Crystal	Case	Functional	Closest Al-N separation at the solute atom [Å]	Bader charge of the aluminum solute [e]	Atomic volume of the Al solute (Voronoi) [Å³]
Al substituting for Ti at the Σ5 (210)[001] symmetric tilt boundary in rocksalt TiN	most stable site, one solute atom per 0.80 nm²	r2SCAN	1.90	2.51	10.5